GGA-PBEsol run on CaP₄Ru₆ [P-6m2, hexagonal], neutral vacancy on the phosphorus sublattice (9-fold site), 33-atom supercell finished: electronic density of states near the Fermi level (within about 0.4 eV) = 0.765 states/eV per atom
r²SCAN+SOC run on Ag₄AlMg₃ [I4/mmm, tetragonal], calcium incorporated on the magnesium sublattice (14-fold site), substituted fraction x = 1/15 (remark: doubtful: it includes the strain energy of another functional's geometry) finished: substitutional energy = 0.4 eV